Simulation summary

A (0001)-oriented surface of Mo₂W₄Ta₃ (P3̄m1) (thickness t = 16.5 Å) was studied in HSE06 hybrid DFT, where its electron work function equals 3.68 eV. A silicon-on-aluminum substitution (SiAl) (site 2 of 5) in Al₅Ga₃P₅As₃ (Cm) (x_Si = 5%) was studied in r2SCAN meta-GGA, where its lattice parameter a equals 25.65 Å, its b lattice parameter equals 3.912 Å, its cell length c equals 6.787 Å, its mean dopant-site bond length (CN = 4) equals 2.320 Å and its per-atom volume change ΔV/V0 equals -0.528 %. Within DFT (PBEsol), Li substituting for Pd (site 2 of 4) in MgHf2Pd9 (P4/mmm) (1 in 18) is found to have a density of states N(E) averaged over approximately EF ± 0.4 eV of 0.404 states/eV per atom. Within HSE06 hybrid DFT, a (1 0 0)-oriented surface of Ca₂AsH (P4/nmm) (thickness t = 4.4 Å) is found to have a calculated lowest direct band-gap energy E_dir of 2.639 eV. Within r2SCAN meta-GGA, the (010) surface of Y6AuSe5 (C2/m) (6.1 Å film) is found to have an electron work function of 2.80 eV. A slab cut parallel to the (001) plane of Al₂MnGe (roughly 8 angstroms thick, using the ordered phase's crystallographic axes, outermost aluminum atoms replaced by thallium) was studied in DFT (PBEsol), where its calculated energy band gap equals 0.00 eV. Within r2SCAN meta-GGA, a chlorine-on-oxygen substitution (ClO) (site 2 of 3) in InKGe₂O₆ (C2/c) (substitution level 1/24) is found to have a lattice parameter a of 10.54 Å, a b lattice parameter of 9.622 Å, a cell length c of 5.788 Å, a mean dopant-site bond length (CN = 2) of 2.520 Å and a per-atom volume change ΔV/V0 of 5.220 %. The (010) surface of Mo2N3 (Cm) (8.5 Å film) was studied in DFT (PBEsol), where its specific surface energy equals 2.56 J m-2.